## Ca8Sb5Te [I-4, no. 82], neutral Sb vacancy (V_Sb) (site 1 of 2), 28-atom cell
r2SCAN+SOC results
remark: doubtful: the average over energy may be far from the value at the Fermi level itself, and can even change the other way
density of states within about 0.4 eV of the Fermi level: 0.104 states/eV per atom

## Sr2CaO3 [Fddd, no. 70], Na atom occupying a Ca lattice site (Na_Ca), 1 in 4
r2SCAN meta-GGA results
lattice constant a: 7.159 Å
lattice constant b: 10.12 Å
lattice constant c: 21.49 Å
mean distance from the doped site to its 6 nearest neighbours: 2.589 Å
change in volume per atom: 0.522 %

## BaFeCoP2 [I-4m2, no. 119]
TM results
density of states within about 0.4 eV of the Fermi level: 0.541 states/eV per atom

## MgCdTeSe [Cc, no. 9]
DSH results
calculated band gap: 2.75 eV

## BaHf4S8 [R-3m], O substituting for S (site 2 of 2), 1 in 16
HSE06 hybrid DFT results
density of states within about 0.4 eV of the Fermi level: 0.282 states/eV per atom

## Ge9C [Imm2, no. 44], (100) surface plane, 3.8 Å film
DFT (PBEsol) results
ionization potential: 4.97 eV

## Al2PAs [R3m, no. 160], neutral As vacancy (V_As) (site 4 of 4), 48-atom cell
optB88-vdW results
remark: doubtful: the moment doesn't fit the electron count, so bands are partly filled on this k-mesh
net spin moment of the cell: 0.867 μB
largest spin moment on one atom: 0.204 μB

## LaAuCu4 [F-43m], Cd substituting for Au, 1 in 4
vdW-DF-C09 results
density of states within about 0.4 eV of the Fermi level: 0.432 states/eV per atom

## Hf3Zr2S9Se [P3m1, no. 156], neutral S vacancy (V_S) (site 8 of 9), 45-atom cell
rVV10 results
remark: doubtful
net spin moment of the cell: 0.149 μB
largest spin moment on one atom: 0.022 μB

## Au7Zn [Fm-3m]
DFT-LDA results
density of states within about 0.4 eV of the Fermi level: 0.317 states/eV per atom

## PtAg3 [Pm-3m, no. 221]
DFT-LDA results
density of states within about 0.4 eV of the Fermi level: 0.366 states/eV per atom

## Ru5Ni [R32, no. 155]
PET-OMat-S (machine-learned potential) results
remark: without LO-TO splitting
highest zone-center phonon: 252 cm-1

## Zr2GaC [R3m, no. 160], Ge atom occupying a Ga lattice site (Ge_Ga), 1 in 7
DFT (PBEsol) results
substitution energy: -0.52 eV

## Sn2Ge6Se6TeS [Imm2, no. 44]
HSE06 hybrid DFT results
remark: doubtful: the cell and its end members may not have kept one structure
energy of mixing from SnGe3Se3Te and SnGe3Se3S in the Amm2 structure: 4.949 meV/atom

## Ti6Al2PN [C2/m, no. 12]
DFT (PBEsol) results
formation energy: -0.84 eV/atom

## La8AsP3Se4 [C2, no. 5]
PET-OMAD-S (machine-learned potential) results
volume: 27.5 Å³/atom